{"compound": "zinc-blende GaN", "space_group": "F-43m", "method": "r²SCAN+D3(BJ)", "remark": "doubtful: it includes the strain energy of another functional's geometry", "E − EWZ [meV per atom]": 8.73}
{"compound": "B3 beryllium telluride", "method": "DFT (r2SCAN)", "E − EWZ [meV per atom]": -6.38}
{"compound": "BeS (beryllium sulfide)", "space_group": "No. 194", "method": "DFT-LDA", "remark": "doubtful: it includes the strain energy of another functional's geometry", "E − EWZ [meV per atom]": 457.1}
{"compound": "zinc-blende MgSe", "space_group": "F-43m", "method": "DFT-LDA", "remark": "doubtful: it includes the strain energy of another functional's geometry", "E − EWZ [meV per atom]": 5.21}